Simulation summary

hydrogenated amorphous silicon nitride (SiN:H) with 20% H (modelled as Si44N62H26), one HF molecule, at one cell's bottleneck, in a ring of 9 Si and 9 N atoms, centred 1.58 Å from the nearest atom of the undisturbed glass, closest contact H to N 1.40 Å
functional: r2SCAN+rVV10
remark: the glass is a bond-switching model; for the intact gas, which may also react with the glass
site-to-site jump distance across the barrier: 3.7 Å
maximum net displacement of a glass atom in the jump over the barrier: 1.2 Å
single-hop migration barrier from the shallower site (coarser settings): 0.12 eV
barrier height of that single hop above the lower of its two minima, at coarser numerical settings: 0.52 eV

an extra Ru atom in phosphosilicate glass with one P to eight Si, charge +1, Fermi level at mid-gap, mean over cells' lowest sites
functional: r2SCAN+rVV10 on r2SCAN geometries
remark: not checked against measurements; the glass is a bond-switching model
E_sol (ref. bulk Ru): 4.27 eV
solution energy referenced to the isolated Ru atom: -2.40 eV

boron nitride (space group F4̄3m), V_N, q = +3, defect density 1×10²⁰ cm⁻³, without phonon-carrier scattering
functional: HSE06 (partly with r2SCAN force constants) + T-matrix and Boltzmann transport
remark: the same calculation in r2SCAN missed its lab check on dopants that give free carriers; the defect's scattering is probably a little low; a lower structure may have been missed; this charge state may not be the stable one
average rate of phonon scattering by defects at 3 THz: 0.87 ns⁻¹
average rate of phonon scattering by defects at 4 THz: 2.8 ns⁻¹
average rate of phonon scattering by defects at 6 THz: 15 ns⁻¹
average rate of phonon scattering by defects at 8 THz: 51 ns⁻¹
average rate of phonon scattering by defects at 12 THz: 340 ns⁻¹
average rate of phonon scattering by defects at 16 THz: 320 ns⁻¹

gas-phase dissociative ionization e⁻ + InCl2(NEtMe) → InCl2 + NEtMe⁺ (rearranged) + 2 e⁻
functional: r2SCAN-D4//ωB97X-D3(BJ)
remark: not checked against measurements
thermochemical reaction threshold ΔE(0 K): 7.46 eV